- amorphous Ga-Zn oxide (Ga:Zn = 1:5), Zn atom (with a share of the trapped electrons; neighbours O at 1.97, 2.02 and 2.02 Å; nearest metal Zn at 2.32 Å; 2.17 Å from the defect) at an O vacancy holding one H (charge -1; as H on metal; the missing O was bonded to 5 Zn; nearest metals Zn at 2.0 Å, Zn at 2.0 Å, Zn at 2.2 Å, Zn at 2.4 Å and Zn at 2.5 Å): LAK ΔSCF on r²SCAN geometries (remark: not checked against measurements; a learned potential made the glass; it may ionize in a larger cell; metals trap two of the electrons, and in HSE06 such forms are almost never as stable as charge +1; without the cell's charged background, about 0.2 eV higher per unit of positive charge) zinc 2p core-level binding energy minus its mean value in the film without defects -0.72 eV
- amorphous In-Zn mixed oxide with a molar In-to-Zn ratio of 1:2, Zn atom (with a share of the trapped electrons; neighbours O at 1.92, 1.98 and 2.34 Å; nearest metal Zn at 2.51 Å; 1.62 Å from the defect) at an O vacancy (charge 0; the missing O was bonded to 2 In and 2 Zn; nearest metals Zn at 1.5 Å, Zn at 1.6 Å, In at 2.3 Å, In at 2.6 Å and Zn at 2.9 Å): r²SCAN ΔSCF (remark: not checked against measurements; a learned potential made the glass) zinc 2p core-level binding energy minus its mean value in the film without defects 0.13 eV
- amorphous In-Zn mixed oxide with a molar In-to-Zn ratio of 1:5, Zn atom (with a share of the trapped electrons; neighbours O at 2.01, 2.07 and 2.09 Å; nearest metal Zn at 2.61 Å; 1.6 Å from the defect) at an O vacancy (charge 0; the missing O was bonded to 4 Zn; nearest metals Zn at 1.6 Å, Zn at 1.7 Å, Zn at 1.8 Å, Zn at 2.0 Å and Zn at 3.4 Å): HSE06 ΔSCF on r²SCAN geometries (remark: not checked against measurements; a learned potential made the glass) zinc 2p core-level binding energy minus its mean value in the film without defects 0.20 eV